Simulation summary

Calculations on the point defect Se_{i} in hexagonal zinc monoselenide with r²SCAN with HSE06 band edges yield a PL FWHM (300 K, electron capture, initial charge +1) of 0.30 eV.
With r²SCAN with HSE06 band edges, we obtain for N on O's site in beta-Mg2P2O7 in C2/m (site 2c at 0 0 0.5) (remark: further charges may be stable) a PL FWHM (300 K, electron capture, initial charge 0) of 0.91 eV.
Calculations on the point defect Nb_{Hf} in ordered Hf0.25Zr0.75O2 in P1 with r²SCAN with HSE06 band edges yield a FWHM at 300 K of the luminescence from hole capture by a centre of charge 0 of 0.63 eV.
Calculations on Ni on Al's site in BaAl2Te4 in P4/nbm (site 2c at 0.75 0.25 0) with r²SCAN+rVV10 with HSE06 band edges yield a PL FWHM (300 K, electron capture, initial charge 0) of 0.32 eV.
Calculations on the point defect Y_{Sr} in SrYF5 in C2/c with r²SCAN with HSE06 band edges yield a FWHM at 300 K of the luminescence from hole capture by a centre of charge 0 of 0.85 eV.
Calculations on P vacancy in Ga7AlP8 in F-43m (site 16e at 0.88 0.88 0.88) with r²SCAN with HSE06 band edges (remark: further charges may be stable) yield a FWHM at 300 K of the luminescence from hole capture by a centre of charge 0 of 0.34 eV.
With r²SCAN with HSE06 band edges, we obtain for the point defect Zn_{Sc} in magnesium scandium selenide spinel (remark: further charges may be stable) a PL FWHM (300 K, electron capture, initial charge 0) of 0.38 eV.
Calculations on the point defect Sb_{Se} in gallium monoselenide in P-6m2 (site 2i at 2/3 1/3 0.15) with r²SCAN+rVV10 with HSE06 band edges yield a PL FWHM (300 K, electron capture, initial charge 0) of 0.27 eV.